the reaction Ru(dmbd)(CO)3* → Ru(CO)3* + dmbd* on Ru(0001) precovered with 7.5 O per nm², 1.59 nm² cell, dmbd: 2,3-dimethylbutadiene; optB88-vdW//rev-vdW-DF2 (remark: the same calculation in rev-vdW-DF2 missed its lab check on clean surfaces' barriers; a lower path may have been missed; only an estimate, as no saddle converged); energy of the activated complex relative to the reactant in the gas phase: -0.81 eV
the reaction CH3OH* → CH2OH* + H* on Mo(110) precovered with 1.7 PhEt per nm², 1.75 nm² cell, PhEt: ethylbenzene; rev-vdW-DF2 (remark: this method missed its lab check on clean surfaces' barriers; the search may have missed a lower arrangement of the layer; any barrier to entering the layer is left out); energy of the activated complex relative to the reactant in the gas phase: 0.00 eV